DFT results

aqueous HF/H₃PO₄ etching of the Si-O bond of Si(OH)F₂-OH, 3 more waters included explicitly, 1 mol dm⁻³ etchant with its components already associated, proceeds associatively by ωB97M-V/C-PCM//B3LYP-D4 (remark: this method missed its lab check; the change with temperature is unreliable) → log10(k_Eyring/s⁻¹) per bond at 80 °C with 1 mol/L pre-associated etchant 4.8, log10(k_Eyring/s⁻¹) per bond at 160 °C with 1 mol/L pre-associated etchant 4.4
aqueous-phase Br₂ oxidation of the Ge-H bond in the GeH(GeH₃)₂-H cluster model of Ge, +3 explicit H2O, 1 M etchant, 1-step oxidation by ωB97M-V/C-PCM//B3LYP-D4 (remark: this method missed its lab check; the change with temperature is unreliable; rough, as its top isn't a saddle; ωB97M-V's barriers for Ge and SiGe are far above those from measured etch rates) → log₁₀(k_TST/s⁻¹) per bond (80 °C, [etchant] = 1 M) 5.3
silicon–oxygen bond rupture by the combined action of HF and HCl in water for the Si(OSiH₃)(CH₃)₂–OSiH₃ cluster representing a low-k organosilicate, 3 more waters included explicitly, 1 mol dm⁻³ etchant with its components already associated, proceeds associatively by r2SCAN-D4/SMD//B3LYP-D4 (remark: this method missed its lab check; the change with temperature is unreliable) → log10(k_Eyring/s⁻¹) per bond at 80 °C with 1 mol/L pre-associated etchant -0.2
aqueous SiH(OH)₂-SiH₃ + H2O reaction assisted by NH₃ (Si–Si cleavage in a cluster model of silicon), plus 3 explicit H2O, etchant conc. 1 M, proceeding associatively by r2SCAN-D4/SMD//B3LYP-D4 (remark: this method missed its lab check; the change with temperature is unreliable) → log₁₀(k_TST/s⁻¹) per bond (80 °C, [etchant] = 1 M) 4.6
the aqueous cleavage of the Si-As bond of SiF3-AsH2 (a cluster model of arsenic-doped silicon) by HF2⁻, 3 further explicit waters, etchant at 1 mol/L, associative path by ωB97M-V/C-PCM//B3LYP-D4 (remark: this method missed its lab check; the change with temperature is unreliable; rough, as its top isn't a saddle) → log₁₀(k_TST/s⁻¹) per bond (80 °C, [etchant] = 1 M) 5.6
reaction SiF₃-OAl(OH)₂(H₂O) + HF₂⁻ (aqueous Si–O cleavage, Al silicate cluster model), plus 3 explicit H2O, etchant conc. 1 M, proceeding associatively by r2SCAN-D4/SMD//B3LYP-D4 (remark: this method missed its lab check; the change with temperature is unreliable; another path, with a much lower barrier, may be taken instead; the metal has fewer neighbors than in many solids, so may react far more easily than its film; the metal may hold too few waters; forms with a further bridge, which can be much lower, were left out) → log₁₀(k_TST/s⁻¹) per bond (80 °C, [etchant] = 1 M) 6.5
HF-mediated hydrolysis of the Si–Br bond on halogen-etched silicon in aqueous media (cluster model: Si(SiH₃)₃–Br), plus 3 explicit H2O, etchant conc. 1 M, proceeding associatively by PBE0-D3(BJ)/SMD//B3LYP-D4 (remark: this method missed its lab check; the change with temperature is unreliable; another of the molecules may react from a side branch more easily; rough, as its top isn't a saddle) → log₁₀(k_TST/s⁻¹) per bond (80 °C, [etchant] = 1 M) 5.5
aqueous-phase Si–H scission by HF₂⁻ in the SiH(SiH₃)₂-H cluster model of Si, 1 additional explicit water molecule(s), etchant 1 mol/L, associative pathway by ωB97M-V/C-PCM//B3LYP-D4 (remark: this method missed its lab check; the change with temperature is unreliable; rough, as its top isn't a saddle; with so few waters the barrier may be far off) → log₁₀(k_TST/s⁻¹) per bond (80 °C, [etchant] = 1 M) -0.6
reaction of H₃O⁺(aq) with the ZnSe model cluster Zn(OH)(H₂O)₂-SeH that hydrolyzes the Zn–Se bond, hydrolysis reaction, 3 additional explicit waters, etchant concentration 1 mol/L by LC-ωPBE-D3(BJ)/SMD//B3LYP-D4 (remark: this method missed its lab check; the change with temperature is unreliable; the metal has fewer neighbors than in many solids, so may react far more easily than its film; the metal may hold too few waters; ωB97M-V's barriers on metals are below measured ones) → log₁₀(k_TST/s⁻¹) per bond (80 °C, [etchant] = 1 M) 5.3, log₁₀(k_TST/s⁻¹) per bond (160 °C, [etchant] = 1 M) 6.7
acidic Si–O hydrolysis (cluster: Si(CH₃)(OH)₂-OSiH₃, model for: low-k SiCOH, etchant: aq. H₃O⁺), plus 6 explicit H2O, etchant conc. 1 M, proceeding associatively by ωB97M-V/C-PCM//B3LYP-D4 (remark: this method missed its lab check; the change with temperature is unreliable; probably too high, as the hydronium must stay beside the bond) → log₁₀(k_TST/s⁻¹) per bond (80 °C, [etchant] = 1 M) 0.4, log₁₀(k_TST/s⁻¹) per bond (160 °C, [etchant] = 1 M) 1.0
Si–Si bond cleavage in the silicon cluster model SiH₃-SiH₃ by HF₂⁻ in aqueous solution, no extra explicit H2O, [etchant] = 1 M, associative mechanism by LC-ωPBE-D3(BJ)/SMD//B3LYP-D4 (remark: this method missed its lab check; the change with temperature is unreliable; B3LYP-D4 and ωB97M-V disagree, so the saddle may be misplaced; with so few waters the barrier may be far off) → log₁₀(k_TST/s⁻¹) per bond (80 °C, [etchant] = 1 M) -1.0
aqueous oxidation of the Ge-H bond of GeH(SiH₃)₂-H (a SiGe cluster model) by peracetic acid with HF, one-step oxidation mechanism, with 3 additional explicit waters, etchant as a preformed complex at 1 M by PBE0-D3(BJ)/SMD//B3LYP-D4 (remark: this method missed its lab check; the change with temperature is unreliable; B3LYP-D4 and ωB97M-V disagree, so the saddle may be misplaced; ωB97M-V's barriers for Ge and SiGe are far above those from measured etch rates) → log10(k_Eyring/s⁻¹) per bond at 80 °C with 1 mol/L pre-associated etchant -2.9
Si–Si bond rupture in aqueous medium with NH₂O⁻ as the etching species (silicon represented by the cluster SiHF₂–SiH₃), plus 3 explicit H2O, etchant conc. 1 M, proceeding associatively by r2SCAN-D4/SMD//B3LYP-D4 (remark: this method missed its lab check; the change with temperature is unreliable) → log₁₀(k_TST/s⁻¹) per bond (80 °C, [etchant] = 1 M) 5.7
the aqueous cleavage of the Sn-O bond of Sn(OH)3-OSn(OH)3 (a cluster model of SnO2) by H3PO4, 1 further explicit water, etchant at 1 mol/L, a path on which the metal first binds the new group by LC-ωPBE-D3(BJ)/SMD//B3LYP-D4 (remark: this method missed its lab check; the change with temperature is unreliable; rough, as its top isn't a saddle; the metal has fewer neighbors than in many solids, so may react far more easily than its film; the metal may hold too few waters; ωB97M-V's barriers on metals are below measured ones; forms with a further bridge, which can be much lower, were left out) → log₁₀(k_TST/s⁻¹) per bond (80 °C, [etchant] = 1 M) 6.2, log₁₀(k_TST/s⁻¹) per bond (160 °C, [etchant] = 1 M) 7.5
Si-Si bond oxidation by H₂O₂ in water (silicon cluster model Si(SiH₃)(OH)₂-SiH₃), stepwise oxidation mechanism, 6 additional explicit waters, etchant concentration 1 mol/L by ωB97M-V/C-PCM//B3LYP-D4 (remark: this method missed its lab check; the change with temperature is unreliable) → log₁₀(k_TST/s⁻¹) per bond (80 °C, [etchant] = 1 M) -2.3
the aqueous cleavage of the Al-N bond of Al(OH)2(H2O)-NHAl(OH)2(H2O) (a cluster model of AlN) by NH2OH (by its O), 3 further explicit waters, etchant at 1 mol/L, a path on which the metal first binds the new group by PBE0-D3(BJ)/SMD//B3LYP-D4 (remark: this method missed its lab check; the change with temperature is unreliable; the metal has fewer neighbors than in many solids, so may react far more easily than its film; the metal may hold too few waters; ωB97M-V's barriers on metals are below measured ones; forms with a further bridge, which can be much lower, were left out) → log₁₀(k_TST/s⁻¹) per bond (80 °C, [etchant] = 1 M) 2.9
breaking of the germanium–germanium bond in Ge(GeH₃)₂(OH)-GeH₃ (a molecular model of germanium) by the HF₂⁻ anion with the NH₄⁺ cation in water, 3 more waters included explicitly, 1 mol dm⁻³ etchant with its components already associated, proceeds directly with no adduct by PBE0-D3(BJ)/SMD//B3LYP-D4 (remark: this method missed its lab check; the change with temperature is unreliable; ωB97M-V's barriers for Ge and SiGe are far above those from measured etch rates) → log10(k_Eyring/s⁻¹) per bond at 80 °C with 1 mol/L pre-associated etchant -8.0
the aqueous cleavage of the Ge-Ge bond of GeH2(OH)-GeH3 (a cluster model of germanium) by water (helped by H3PO4), 3 further explicit waters, etchant at 1 mol/L, direct path with no adduct by LC-ωPBE-D3(BJ)/SMD//B3LYP-D4 (remark: this method missed its lab check; the change with temperature is unreliable; ωB97M-V's barriers for Ge and SiGe are far above those from measured etch rates) → log₁₀(k_TST/s⁻¹) per bond (80 °C, [etchant] = 1 M) -13.4, log₁₀(k_TST/s⁻¹) per bond (160 °C, [etchant] = 1 M) -10.4
cleavage of the Ge–O bond in Ge(OH)₃-OH by H₂O₂ in aqueous solution without breaking the O-O bond of H₂O₂, plus 3 explicit H2O, etchant conc. 1 M, proceeding associatively by PBE0-D3(BJ)/SMD//B3LYP-D4 (remark: this method missed its lab check; the change with temperature is unreliable) → log₁₀(k_TST/s⁻¹) per bond (80 °C, [etchant] = 1 M) 3.7
aqueous cleavage of the Sn-O bond of Sn(CH3)(OH)2-OSn(OH)2CH3 (a cluster model of a tin-oxo resist) by acetic acid, microsolvated by 3 extra waters, 1 mol/L etchant, metal binds the entering ligand first by PBE0-D3(BJ)/SMD//B3LYP-D4 (remark: this method missed its lab check; the change with temperature is unreliable; rough, as its top isn't a saddle; the metal has fewer neighbors than in many solids, so may react far more easily than its film; the metal may hold too few waters; ωB97M-V's barriers on metals are below measured ones; forms with a further bridge, which can be much lower, were left out) → log₁₀(k_TST/s⁻¹) per bond (80 °C, [etchant] = 1 M) 8.5
Si-Si bond oxidation of SiH(OSiH₃)(SiH₃)-SiH₃ (cluster model of silicon's native oxide) by H₂O₂ with HCl in aqueous solution, one-step oxidation mechanism, with 3 additional explicit waters, etchant as a preformed complex at 1 M by ωB97M-V/C-PCM//B3LYP-D4 (remark: this method missed its lab check; the change with temperature is unreliable) → log10(k_Eyring/s⁻¹) per bond at 80 °C with 1 mol/L pre-associated etchant -6.3
Si–O bond-breaking step in the wet etching of SiO₂ (modeled by the Si(OSiH₃)(OH)₂-OH cluster) by aqueous HO₂⁻ with retention of the etchant's O–O bond, plus 3 explicit H2O, etchant conc. 1 M, proceeding associatively by r2SCAN-D4/SMD//B3LYP-D4 (remark: this method missed its lab check; the change with temperature is unreliable) → log₁₀(k_TST/s⁻¹) per bond (80 °C, [etchant] = 1 M) 2.7
Mo–O bond-breaking step in the wet etching of MoO₃ (modeled by the MoO₂(OH)-OMoO₂OH cluster) by CH3COOH(aq), microsolvated by 3 extra waters, 1 mol/L etchant, metal binds the entering ligand first by ωB97M-V/C-PCM//B3LYP-D4 (remark: this method missed its lab check; the change with temperature is unreliable; the metal has fewer neighbors than in many solids, so may react far more easily than its film; the metal may hold too few waters; ωB97M-V's barriers on metals are below measured ones; forms with a further bridge, which can be much lower, were left out) → log₁₀(k_TST/s⁻¹) per bond (80 °C, [etchant] = 1 M) 4.3
Si-C bond-breaking step in wet etching of low-k OSG (modeled by the Si(OH)₃-CH₃ cluster) by aqueous F⁻, no extra explicit H2O, [etchant] = 1 M, associative mechanism by r2SCAN-D4/SMD//B3LYP-D4 (remark: this method missed its lab check; the change with temperature is unreliable; B3LYP-D4 and ωB97M-V disagree, so the saddle may be misplaced; with so few waters the barrier may be far off) → log₁₀(k_TST/s⁻¹) per bond (80 °C, [etchant] = 1 M) -3.4
reaction of the F⁻ anion with Sn(OH)–OSnOH (model compound for SnO) that cleaves the Sn–O linkage in water, microsolvated by 3 extra waters, 1 mol/L etchant, metal binds the entering ligand first by LC-ωPBE-D3(BJ)/SMD//B3LYP-D4 (remark: this method missed its lab check; the change with temperature is unreliable; the metal has fewer neighbors than in many solids, so may react far more easily than its film; the metal may hold too few waters; ωB97M-V's barriers on metals are below measured ones; forms with a further bridge, which can be much lower, were left out) → log₁₀(k_TST/s⁻¹) per bond (80 °C, [etchant] = 1 M) 8.3
the aqueous cleavage of the Y-O bond of Y(OH)2(H2O)-OY(OH)2(H2O) (a cluster model of Y2O3) by H2O2 (keeping its O-O bond), 3 further explicit waters, etchant at 1 mol/L, a path on which the metal first binds the new group by LC-ωPBE-D3(BJ)/SMD//B3LYP-D4 (remark: this method missed its lab check; the change with temperature is unreliable; the metal has fewer neighbors than in many solids, so may react far more easily than its film; the metal may hold too few waters; ωB97M-V's barriers on metals are below measured ones; forms with a further bridge, which can be much lower, were left out) → log₁₀(k_TST/s⁻¹) per bond (80 °C, [etchant] = 1 M) 5.9
reaction of the F⁻ anion with GeH₂(SiH₃)–OH (model compound for SiGe) that cleaves the Ge–O linkage in water, plus 3 explicit H2O, etchant conc. 1 M, proceeding associatively by ωB97M-V/C-PCM//B3LYP-D4 (remark: this method missed its lab check; the change with temperature is unreliable; rough, as its top isn't a saddle) → log₁₀(k_TST/s⁻¹) per bond (80 °C, [etchant] = 1 M) -1.8
Si–Si bond rupture in aqueous medium with OH⁻ as the etching species (silicon represented by the cluster Si(OH)₃–SiH(SiH₃)₂), plus 3 explicit H2O, etchant conc. 1 M, proceeding associatively by ωB97M-V/C-PCM//B3LYP-D4 (remark: this method missed its lab check; the change with temperature is unreliable) → log₁₀(k_TST/s⁻¹) per bond (80 °C, [etchant] = 1 M) 5.5
oxidative reaction of CH3C(O)OOH with the Si–H bond of Si(SiH₃)₃–H (a molecular model of silicon) in aqueous medium, +3 explicit H2O, 1 M etchant, 1-step oxidation by ωB97M-V/C-PCM//B3LYP-D4 (remark: this method missed its lab check; the change with temperature is unreliable; another saddle is lower in this method) → log₁₀(k_TST/s⁻¹) per bond (80 °C, [etchant] = 1 M) -11.6
splitting of Ge(SiH₃)₃-OH (SiGe model cluster) at the Ge–O bond by H₂O₂ (its O–O bond remaining unbroken) under aqueous conditions, adduct-free direct pathway, 1 M etchant, 3 added explicit waters by PBE0-D3(BJ)/SMD//B3LYP-D4 (remark: this method missed its lab check; the change with temperature is unreliable) → log₁₀(k_TST/s⁻¹) per bond (80 °C, [etchant] = 1 M) -3.3
aqueous scission of the Si-Si bond in Si(OH)F-Si by HF together with H₃O⁺ on the edge of a 10-atom silicon cage terminated with H, a cluster model of Si (100), 3 more waters included explicitly, 1 mol dm⁻³ etchant with its components already associated, proceeds associatively by PBE0-D3(BJ)/SMD//B3LYP-D4 (remark: this method missed its lab check; the change with temperature is unreliable) → log10(k_Eyring/s⁻¹) per bond at 80 °C with 1 mol/L pre-associated etchant -2.2
cleavage of the Sc–O bond by aqueous OH⁻ in the ScF₂(H₂O)-OSc(OH)₂(H₂O) cluster model of Sc₂O₃, hydrolysis reaction, 3 additional explicit waters, etchant concentration 1 mol/L by LC-ωPBE-D3(BJ)/SMD//B3LYP-D4 (remark: this method missed its lab check; the change with temperature is unreliable; the metal has fewer neighbors than in many solids, so may react far more easily than its film; the metal may hold too few waters; ωB97M-V's barriers on metals are below measured ones; forms with a further bridge, which can be much lower, were left out) → log₁₀(k_TST/s⁻¹) per bond (80 °C, [etchant] = 1 M) 7.4